DFT results

| Compound | Symmetry | System | Method | Remark | Result |
|---|---|---|---|---|---|
| a 4-atom Zn cluster on Ru(0001), with a full layer of H in fcc hollows | - | - | r2SCAN+rVV10 | this method missed its lab check; reactions weren't searched for, so a lower one may exist | energy of the surface-bond-breaking configuration relative to the lowest-energy intact configuration 0.08 eV |
| Ta4N5 | I4/m | - | RPBE on rescaled r2SCAN geometries | - | E_f -0.89 eV atom⁻¹ |
| amorphous InZnO_x (In/Zn = 1/1) | - | In atom (with a share of the trapped electrons; neighbours O at 2.14, 2.15 and 2.21 Å; nearest metal Zn at 2.75 Å; 3.14 Å from the defect) at interstitial H (charge -1; as a hydroxyl; nearest metals Zn at 2.5 Å, Zn at 2.7 Å, In at 2.8 Å, In at 2.8 Å and In at 3.0 Å) | HSE06 ΔSCF on r2SCAN geometries | not checked against measurements; a learned potential made the glass; it may ionize in a larger cell; metals trap two of the electrons, and in HSE06 such forms are almost never as stable as charge +1; without the cell's charged background, about 0.2 eV higher per unit of positive charge | In 3d core-level binding energy shift relative to the In average in the defect-free film -0.13 eV |
| InGaZnO4 (amorphous) | - | reaction Ga-O + HBr → Ga-Br + H-O of one molecule with one Ga-O bond, one representative site: d(Ga–O) = 1.84 Å, attacked Ga neighbors 4 O, leaving O neighbors 2 Ga + 1 Zn, ∠Ga–O–X = 118°, 122° from this bond | PBE0-D3(BJ) on r2SCAN+rVV10 geometries | the same calculation in r2SCAN+rVV10 missed its lab check on reaction energies; a learned potential made the glass; other bonds change too; the search is unsure in glasses with a metal; the molecule falls apart with no barrier; the attacked bond doesn't fully break; includes a lasting rearrangement of the glass | reaction energy ΔE referenced to the isolated molecule and the bare glass, negative if favorable 1.62 eV |
| OH-terminated m-ZrO2(-111) (4.5 bridging OH nm⁻²) | - | surface Zr atom (bonded to 6 O, and to O of the adsorbate; 1.3 Å below the adsorbate-free surface's top heavy atom) beside the adsorbed product of the step O-Hf(NEtMe)3* + H2O → O-Hf(NEtMe)2(OH)* + HNEtMe (earlier: Hf(NEtMe)4 binds at O-H and loses NEtMe as HNEtMe), coverage = 0.75/nm2 | r2SCAN on r2SCAN+rVV10 geometries | the product may have lower forms | ground-state partial charge on Zr from Bader analysis 2.68 e |
| single Co adatom on Mg-substituted Al(111) (Mg in 1/4 of the top layer) | - | - | transition-state theory on r2SCAN+rVV10 | not checked against measurements; the adatom is metastable, as it's lower once it enters or rearranges the surface; functionals disagree on its spin; the added element's arrangement is assumed | single-path hopping rate in the most favorable direction at 25 °C 0.0027 s⁻¹; single-path hopping rate in the most favorable direction at 100 °C 3.1 s⁻¹; single-path hopping rate in the most favorable direction at 250 °C 9600 s⁻¹; single-path hopping rate in the most favorable direction at 400 °C 820000 s⁻¹ |
| a-SiCN:H with 21 at.% H (modeled as Si46N32C26H28) | - | reaction Si-H + HCl → Si-Cl + H2 of one molecule with one Si-H bond, at one 1.5 Å bond picked as typical, with the attacked Si bonded to H at 1.50, C at 1.78, C at 1.82 and C at 1.97 Å, and the leaving H to 1 Si, at the transition state | r2SCAN+rVV10 | the glass is a bond-switching model; other bonds change too | imaginary vibrational frequency with the remaining glass atoms frozen 145 1/cm; distance between the attacked Si and the leaving H 2.27 angstrom; d(Si–Cl) between the attacked atom and the Cl from the molecule 3.12 angstrom; distance between the Cl of the molecule and the transferred H 2.11 angstrom; distance d between the departing hydrogen and the hydrogen being transferred 0.77 angstrom |
| TaF5 adsorbed on Al-terminated Al3Ta(110) precovered with 2.9 I per nm² | - | 1.4 nm² cell | rev-vdW-DF2 | this method missed its lab check on clean surfaces; an adsorbed state may be short-lived | E_ads (negative if bound) -2.07 eV; change in adsorption energy relative to the clean surface (positive = weaker binding) 0.14 eV |
| clean GaAs(110) | - | reaction Ga(CH3)3(g) → Ga(CH3)2* + CH3* (dissociative adsorption; Ga(CH3)2 goes to the Bi atom and CH3 to the Ga atom) at two bonded surface atoms (bare Ga and bare Bi), 1.35 nm² cell | transition-state theory on ωB97M-V//r2SCAN+rVV10 | r2SCAN+rVV10 missed its lab check on barriers; a barrierless path may exist | log10 of the reaction rate per free site in s⁻¹ from the gas at 1 Torr and 400 °C 2.0; log10 of the reaction rate per free site in s⁻¹ from the gas at 1 Torr and 550 °C 1.6; log10 of the reaction rate per free site in s⁻¹ from the gas at 1 Torr and 700 °C 1.4 |
| tetragonal CuAl2 | I4/mcm | random distribution of Sn on the Al sublattice, c = 24.8/100 per lattice site, or 37% relative to Al sites only | DFT (PBEsol) | - | electronic density of states at the Fermi energy, N(EF) 0.28 states/(eV atom) |
| ferroelectric Pca2_1 Hf0.5Zr0.5O2(001) film sandwiched between Mo(110) electrodes under short-circuit conditions | - | thickness 8 cation planes, ordered alloy, bcc Mo electrodes strained onto the film, abrupt single-domain, P with respect to cubic fluorite, top interface with its first electrode layer replaced by Ta, P directed away from the top | LDA on r2SCAN+rVV10 geometries | not checked against measurements | n-type barrier-height shift at the top interface compared with the unmodified one -0.23 eV |
| TiN(001)/P4mm-PbZr0.5Ti0.5O3(001)/TiN(001) capacitor under short-circuit boundary conditions | - | 16 cation planes thick, ending in (Zr,Ti)O2 below and PbO above, ordered alloy, rock-salt TiN strained to fit the film, abrupt single-domain model, polarized toward the top interface | r2SCAN+rVV10 | the same calculation in HSE06 missed its lab check; the electrode is strained by up to 5.5%; sensitive to spin | electron Schottky barrier height with polarization pointing away from the interface 0.36 eV; Φn (P pointing toward the interface) 0.42 eV; hole SBH at the interface on the tail side of the polarization vector 2.45 eV; hole barrier Φh at the interface with positive bound polarization charge 2.38 eV |
| the reaction Si2Cl6* → 2 SiCl3* on Ni/Si-terminated NiSi(111) precovered with 6.9 CO per nm² | - | 1.16 nm² cell | harmonic transition-state theory on r2SCAN+rVV10//rev-vdW-DF2 | the same calculation in rev-vdW-DF2 missed its lab check on clean surfaces' barriers; the surface itself rearranges; only an estimate, as no saddle converged; may be too fast, as any rise to the separated fragments isn't counted | log10(k1/s⁻¹), forward step, T = 200 °C -14.8; log10(k1/s⁻¹), forward step, T = 300 °C -10.1; log10(k1/s⁻¹), forward step, T = 400 °C -6.8; log10 of the reactive uptake coefficient at 300 °C, excluding site blocking by the layer -22.0 |
| 5-coordinate surface site on α-AlF3(01-12) | - | ligand transfer F* + SiHCl(CH3)2 → H* + SiFCl(CH3)2, which hands H to a top Al atom (originally bonded to 5 F), 1.92 nm² slab cell | ωB97M-V//r2SCAN+rVV10 | not checked against measurements | pre-reaction adsorption energy, negative for a bound state -1.03 eV; reaction energy from the separated reactants to the separated products 0.90 eV; E(adsorbed products) − E(separated reactants) 0.83 eV |
| amorphous In-Ga-Zn oxide (In:Ga:Zn = 1:3:6) | - | Zn atom (with a share of the trapped electrons; neighbours O at 1.99, 2.13 and 2.15 Å; H at 2.20 Å; nearest metal Zn at 2.53 Å; 1.63 Å from the defect) at an O vacancy holding one H (charge -1; as H on metal; the missing O was bonded to 1 In, 1 Ga and 2 Zn; nearest metals Zn at 1.6 Å, Zn at 1.8 Å, Ga at 2.2 Å, In at 2.3 Å and Zn at 2.6 Å) | HSE06 ΔSCF on r2SCAN geometries | not checked against measurements; a learned potential made the glass; it may ionize in a larger cell; metals trap two of the electrons, and in HSE06 such forms are almost never as stable as charge +1; without the cell's charged background, about 0.2 eV higher per unit of positive charge | Zn 2p core-level binding energy shift relative to the Zn average in the defect-free film -0.33 eV |
| the reaction CH3CH(CH3)CH3* → CH3CH(CH2)CH3* + H* on Al/Cu-terminated η2-CuAl(001) (axes b < c < a) | - | - | RPBE//rev-vdW-DF2 | - | ETS relative to the gas-phase reactant 1.81 eV |
| an extra Mg atom in amorphous SiOCN with 11% H | - | charge 0, mean over cells | HSE06 on r2SCAN geometries | not checked against measurements; the glass is a bond-switching model; a lower path may be missing | effective migration barrier over 10 Å, measured from the lowest site 2.25 eV |
| gas-phase formation of Ta(CH3O)3I2 and HI from Ta(CH3O)2I3 and CH3OH by protonolysis | - | - | PBE0-D3(BJ)//ωB97X-D3(BJ) | the same calculation in ωB97M-V missed its lab check on activation energies | ΔH‡ (298 K, singlet path, vs. separated reactants) -2.9 kJ mol⁻¹ |
| hydroxylated α-cristobalite SiO2(101) (4.9 OH/nm², single silanols) | - | etch step (*O)2Si(OH)2 + H2O(g) → (*O)Si(OH)3 + *OH (H2O breaking the Si-O back bond, with a neighbouring group of the surface as the proton's relay; once the site has reacted with 1 H2O), A_cell = 1.63 nm² | RPBE//r2SCAN+rVV10 | not checked against measurements | pre-reaction adsorption energy (negative = favorable) -0.35 eV; energy of reaction (infinitely separated reactants to product) 0.11 eV; reaction energy from separated reactants to product at the most favorable site found 0.15 eV |
| cubic Si | Fd-3m | Pt on an interstitial site at the Shockley partial with a 90° angle between Burgers vector and dislocation line, Burgers vector 1/6⟨112⟩, line along ⟨110⟩, glide plane (111), core structure: glide set, with the single-period reconstruction, one defect per 15.4 Å of line | r2SCAN meta-GGA | - | nearest-neighbor distance of Pt at the dislocation core, charge state 0 2.34 angstrom; q_Löwdin(Pt) at the dislocation core, defect charge q = 0 0.35 e; separation between the most favourable binding site and the centre of the dislocation core in charge state 0 2.1 angstrom; excess Voronoi volume of its most stable site in the clean dislocation core, for charge state 0 2.7 % |
| Mo substituting for Ti at the coincidence interface of C54 TiSi2(001) with Si-terminated 3C-SiC(111) | - | replacing Ti at a distance of 1.0 Å from the interface plane, one solute per 0.59 nm², 3:7 surface-cell ratio, relative rotation 10.7°, SiC under 1.6% and 1% strain, lattice constants a < b < c | r2SCAN meta-GGA | not checked against measurements; an idealized interface, with no sites tried inside the SiC | E_seg vs. substitutional solute in bulk TiSi2 (E_seg < 0: segregation favored) 0.64 eV |
| monoclinic hafnium dioxide | - | technetium-on-hafnium substitution, charge +3, atom: Hf with 7 O at 2.03 to 2.32 Å, 4.0 Å from the defect | PBEsol ΔSCF on r2SCAN geometries | such values missed their lab check, which had only other elements; the frozen core may make Hf's shifts 10 to 20% too large | Hf 4f XPS chemical shift relative to the defect-free host 0.75 eV |
| GaN(0001), with OH on three in four of the top Ga atoms and H2O on the rest | - | reaction O-H* + AlMe3 → O-AlMe2* + CH4 (first ligand exchange), 1.05 nm² cell | transition-state theory on ωB97M-V//r2SCAN+rVV10 | r2SCAN+rVV10 missed its lab check on barriers; other bonds change too; the polar slab has an unscreened field | log10(k/s⁻¹) from the adsorbed state at 100 °C 7.8; log10(k/s⁻¹) from the adsorbed state at 200 °C 8.9; log10(k/s⁻¹) from the adsorbed state at 300 °C 9.7; log10(k/s⁻¹) from the adsorbed state at 400 °C 10.2 |
| 3C-SiC | - | Mo atom occupying a Si lattice site (Mo_Si), net magnetization 1 μB (q = +1), 2 μB (q = 0) | DD-r2SCAN | - | (0/+1) defect level above the top of the valence band 1.32 eV; (0/+1) defect level below the bottom of the conduction band 1.28 eV |